Computed values

## AgCuFr2S3O (No. 8)
HISS results
remark: doubtful: the cell and its end members may not have kept one structure
energy of mixing from Fr2CuAgO4 and Fr2CuAgS4 in the Amm2 structure: 30.72 meV/atom